Within CCSD(T)//ωB97X-D3(BJ), the gas-phase ion-pair formation e⁻ + Si(allyl)Cl3 → Si(allyl)Cl2⁺ + Cl⁻ + e⁻ (remark: not checked against measurements) is found to have a thermodynamic threshold (T = 0 K) of 8.27 eV. Within ωB97M-V//ωB97X-D3(BJ), the gas-phase dissociation AlH3(CO)⁺ (in loosely held pieces) → AlH2(CO)⁺ + H (remark: not checked against measurements) is found to have an energy of dissociation at 0 K of 1.10 eV. the reaction CoCp(CO)* → Co(CO)* + (Cp)* on Si-terminated CoSi2(111) was studied in harmonic transition-state theory on RPBE//rev-vdW-DF2, where its log10(k$_1$/s⁻¹), forward step, T = 200 °C equals 12.1, its log10(k$_1$/s⁻¹), forward step, T = 300 °C equals 12.3, its log10(k$_1$/s⁻¹), forward step, T = 400 °C equals 12.5 and its base-10 logarithm of the per-site reverse rate constant in s⁻¹ at 300 °C and unit coverages equals 8.0. Within HSE06-D3(BJ)//r²SCAN+rVV10, the reaction [C6H7N]* + MoCl5 → [C6H7N]·MoCl5 at a full inhibitor layer of aniline (bound by aniline → C6H6N* + H*; 1.7 per nm²) on pristine amorphous HfO$_2$ (1.19 nm² periodic slab model) (remark: not checked against measurements; one patch of a glass that a learned potential made) is found to have an E$_{TS}$ − E(separated reactants) of -1.30 eV, a transition-state energy relative to the adsorbed state of 1.48 eV and an overall energy change of reaction from isolated reactants to isolated products of 1.23 eV. A vacancy on the N sublattice in beta-silicon nitride (charge +2, spin 1/2, on the N site with 3 Si at a mean 1.73 Å, about Cs symmetry, nucleus: Si with 3 N at 1.68 Å, 3.5 Å from the atom with the most spin) was studied in r²SCAN on HSE06 geometries (remark: this charge is never the stable one), where its net unpaired spin inside the atomic Voronoi polyhedron equals 0.192 electrons. Within r²SCAN+rVV10, bis(ethylcyclopentadienyl)ruthenium adsorbed on a full inhibitor layer of bis(dimethylamino)dimethylsilane (bound by SiMe2(NMe2)2 + H* → SiC4H12N* + C2H7N; 2.1 per nm²) on amorphous SiO$_2$ surface bearing 4.1 OH groups per nm² (1.45 nm² periodic slab model) (remark: one patch of a glass that a learned potential made; the slab has a lower form) is found to have a shortest H(molecule)–H(inhibitor) distance of 2.22 Å, a h(Ru) of the precursor above the uppermost heavy atom of the unperturbed layer of 1.3 Å and a Bader charge of the adsorbate of 0.00 e. Within RPBE on rescaled r²SCAN geometries, a neutral vacancy on the Al sublattice in AuAl$_2$ (purple gold) (space group Fm-3m) (referenced to elemental Al) (remark: not checked against measurements) is found to have an energy of formation of 1.5 eV. Within LAK on r²SCAN geometries, an O atom (bonded to 2 In, 1 Ga and 1 Zn at 1.88 to 2.26 Å) in InGaZnO$_4$ quenched into the amorphous state at 3 K ps⁻¹ (pristine, quenched model 2) (remark: such values missed their lab check; a learned potential made the glass) is found to have a C_Q(¹⁷O) of -2.90 MHz. a regular Zn-O bond near the interface of amorphous SiO2 on amorphous InGaZnO4 (0.6 Å into the amorphous SiO2 from interface 1, total charge 0, reaction: Zn-O + HCl → Zn-Cl + H-O) was studied in RPBE (remark: one path at one site in one model; not checked against measurements), where its barrier for the forward reaction equals 2.97 eV, its reverse activation energy equals 0.15 eV and its energy of reaction (final minus initial state) equals 2.82 eV. Within LAK on r²SCAN geometries, an O vacancy holding one H (charge 0; as H on metal; the missing O was bonded to 3 Ga; nearest metals Ga at 1.5 Å, Ga at 1.8 Å, Ga at 2.1 Å, Ga at 3.2 Å and Ga at 3.7 Å) in amorphous Ga-Zn oxide (Ga:Zn = 5:1) (remark: not checked against measurements; a learned potential made the glass; this form is never the stable one in HSE06) is found to have an rms EPR linewidth ΔB$_{rms}$ (whole pattern, In, Ga and H hyperfine structure) of 72.7 mT, a standard deviation of the full EPR spectrum due to In, Ga and H hyperfine splittings excluding the largest-contributing nucleus of 30.4 mT and a PR_spin (fraction of cell, ≈170 atoms) of 0.044. Within LDA, HfO$_2$:Al (Pca2₁, 12.5% cation-site substitution, 3.12% of O sites vacant for charge balance) (film orientation (001), biaxial strain +2%, alloy model: one Hf$_{28}$Al$_4$O$_{62}$ SQS, domain state: single, tensor axes: 1 = long axis, 3 = P direction from the fluorite reference) (remark: not checked against measurements; a more distorted form of the stress-free polar phase is lower) is found to have an elastic modulus C44 of 80 GPa, an elastic modulus C55 of 40 GPa and an elastic modulus C66 of 83 GPa. the gas-phase dissociation iBu → C3H6 + CH3 (parent molecule: isobutyl radical) was studied in B2GP-PLYP-D3(BJ)//ωB97X-D3(BJ) (remark: not checked against measurements), where its bond dissociation energy at 0 K equals 0.87 eV.